[LDA] monoclinic NbSnS2Se2 (P2/m, No. 10), -2.4% biaxial strain in the (100) plane, other dimensions held: density of states within about 0.2 eV of the Fermi energy = 0.461 states/eV per atom, average in-plane stress (tensile positive) = -3.814 GPa
[PBE] hexagonal Li6PBi (P-6m2, No. 187) (remark: without LO-TO splitting): highest Γ-point phonon frequency = 470 cm^-1
[PBE+D3(BJ)] Se (P3121): cell length a = 4.060 Å, c-axis length = 5.136 Å, density ρ = 5.366 g/cm^3, average nearest-neighbor distance = 2.444 Å, shortest distance between selenium and a neighbouring atom = 2.444 Å [lab value: a = 4.364 Å (300 K), density 4.79 g/cm³ (α, blue, hexagonal, 293 K)]
[PBEsol] orthorhombic Cu3Mn (Pmmm, No. 47), +3% biaxial strain in the (001) plane, other dimensions held: density of states within about 0.4 eV of the Fermi energy = 0.596 states/eV per atom, maximum spin magnetic moment on a single atom = 3.480 μB, average in-plane stress (tensile positive) = 8.513 GPa